Computed values

As2Fe2LiZn (space group Pmma, No. 51) | vdW-DF | density of states within about 0.4 eV of the Fermi level: 0.572 states/eV per atom
AsS2Sb2 (space group C2/m, No. 12), point defect Sb_As^0, periodic cell with 30 atoms | rSCAN (remark: doubtful: the average over energy may be far from the value at the Fermi level itself, and can even change the other way) | density of states within about 0.4 eV of the Fermi level: 0.015 states/eV per atom